Computed values

1. LiSi2N3 (Cc): DFT (r2SCAN) bulk modulus 178 GPa
2. ZrTaVIr3Sn2Bi (Cm): DFT (r2SCAN) density 12.28 g/cm³, energy above competing phases 52 meV/atom, cohesive energy 5.96 eV/atom
3. RuIr2Zn9(001) slab (I4/mmm): DFT (r2SCAN) surface energy 1.5 J/m²
4. TaCu4 (I4/m): DFT (r2SCAN) computed band gap 0.0 eV
5. Hf3TiWC5 (Cm): DFT (r2SCAN) energy of formation -0.8 eV per atom
6. CoRh2S4(22-1) slab (C2/m), spin-unpolarized: r2SCAN+rVV10 work function 5.5 eV
7. ZrMo2C2 (R-3m): DFT (r2SCAN) volume 13 Å³ per atom
8. MgV2Si4O10(OH)F (P1): r2SCAN+U density 3.10 g/cm³, energy above competing phases 8 meV/atom